Calculated properties

compound	symmetry	functional	remark	result
PbHg3Zn2S6	P3m1	HSE06@PBE	doubtful: the step to a band edge, which was taken from another method's bands, may not hold here	calculated Eg^dir 1.048 eV
tetragonal CuNi3	I4/mmm, no. 139	PW91	-	magnetization M 0.37 μB per atom